Computed values

compound  space group  theory  result
tetragonal In$_2$NiSc  I4/mmm  r²SCAN  field gradient Vzz (Sc) 0.56 ×10²¹ V/m²; field gradient's asymmetry (Sc) 0.00; quadrupole coupling size (Sc) 2.97 MHz; highest NQR line (Sc) 0.637 MHz; field gradient Vzz (Ni) 0.22 ×10²¹ V/m²; field gradient's asymmetry (Ni) 0.00
ZnAu2GeTe4  I-42m  r2SCAN+rVV10  field gradient Vzz (Zn) 1.67 ×10²¹ V/m²; field gradient's asymmetry (Zn) 0.00; quadrupole coupling size (Zn) 4.93 MHz; highest NQR line (Zn) 1.48 MHz; field gradient Vzz (Ge) 1.35 ×10²¹ V/m²; field gradient's asymmetry (Ge) 0.00
tetragonal Al$_7$Cu$_2$Fe  P4/mnc  r²SCAN  field gradient Vzz (Fe) 0.60 ×10²¹ V/m²; field gradient's asymmetry (Fe) 0.00; field gradient Vzz (Cu) -1.61 ×10²¹ V/m²; field gradient's asymmetry (Cu) 0.07; quadrupole coupling size (Cu) 8.56 MHz; highest NQR line (Cu) 4.28 MHz
tetragonal AcSrON  P4/mmm  r²SCAN  field gradient Vzz (Sr) -8.81 ×10²¹ V/m²; field gradient's asymmetry (Sr) 0.00; quadrupole coupling size (Sr) 65.0 MHz; highest NQR line (Sr) 10.8 MHz; field gradient Vzz (Ac) 23.6 ×10²¹ V/m²; field gradient's asymmetry (Ac) 0.00